First-principles data

When an F atom (in F4S, which has no bond to the surface; bonded to S; accepting an H bond from O; one of 2 alike) of reacted SF6 (split into F4S (with no bond to the surface) and 2 × F (on Si)) on Si0.5Ge0.5(100) with OH and H coadsorbed at the Si and Ge sites, respectively, of every dimer, on alternate sides of the row (at a coverage of 0.82/nm²) is calculated with r2SCAN+rVV10 (remark: one random arrangement of the alloy; other products may be lower), the bond length F-S is 1.75 Å, the hydrogen-bond length from H to its acceptor (accepted from O) is 1.82 Å and the height above the adsorbate-free surface's top heavy atom is 0.3 Å.